DFT results

HSE06 gives the Mg–Sc complex (Mg_{Hf}–Sc_{Hf}) in monoclinic HfO2 (P21/c, #14) (charge 0, spin 1/2, about C1 symmetry, nucleus: Sc with 7 O at 2.10 to 2.28 Å, part of the defect, 2.28 Å from the atom with the most spin) (remark: transition-metal guests' couplings missed their lab check) a Fermi contact hyperfine coupling of ⁴⁵Sc of -3.90 MHz and a ⁴⁵Sc dipolar hyperfine coupling constant T (A_∥ = a_iso + 2T) of 0.93 MHz.